Calculated properties

Formula  Case  Method  Remark  Length of the breaking N-Si bond in the transition state [Å]  Transition-state imaginary-mode wavenumber with immobile slab atoms, sign dropped [cm-1]  net Bader charge of the adsorbate at the transition state [e]  Change in forward activation energy on including zero-point energy [eV]
surface step SiH3N(CH3)2* → N(CH3)2* + SiH3* on Si-terminated tetragonal MoSi2(112) with a preadsorbed CO coverage of 8.1 nm⁻²  slab area 1.24 × 10⁻¹⁴ cm² per cell  rev-vdW-DF2  the layer has a lower arrangement that the search missed; the surface itself rearranges; counts from the reactant's rearranged layer; the top may be too high, as its layer is in a higher form than the reactant's; may include a further rebuilding of the surface  2.42  202  -0.28  0.00